Calculated properties

Compound  Space group  Functional  Electronic permittivity by r2SCAN
Zn₂VN₃  #36  r2SCAN  8.08
Ag2MgI4  I-42m  r2SCAN  3.92